rMGGAC run on BeCdHgTe3 (beryllium cadmium mercury telluride) in P3m1 finished: hole effective mass (harmonic mean over directions) = 0.316 m_e
rVV10 run on ScClBr2 in C2/m finished: hole effective mass (harmonic mean over directions) = 1.105 m_e, G_Hill = 8.01 GPa, polycrystalline Young's modulus (Hill) = 20.58 GPa, maximum zone-centre vibrational frequency of the computational cell = 309.9 cm-1, Hill-averaged Poisson ratio = 0.285
vdW-DF3-opt2 run on CsIn4Cl5 in I4/m finished: hole effective mass (harmonic mean over directions) = 0.681 m_e
GLLB-SC run on Zn3AsCl2I in Pm finished: hole effective mass (harmonic mean over directions) = 0.344 m_e
DFT (PBEsol) run on Sc2InAlGa2N6 in Pm (remark: doubtful) finished: hole effective mass (harmonic mean over directions) = 0.687 m_e
vdW-DF3-opt2 run on Pb2Cd2S3Te in R3m finished: hole effective mass (harmonic mean over directions) = 0.885 m_e
DFT (PBEsol) run on Mg2Cd5Se2Te5 in R3m finished: hole effective mass (harmonic mean over directions) = 0.206 m_e
DFT (PBEsol) run on RbCdYBr6 (rubidium cadmium yttrium bromide) in P312 (remark: doubtful: two programs disagree under PBEsol) finished: hole effective mass (harmonic mean over directions) = 3.357 m_e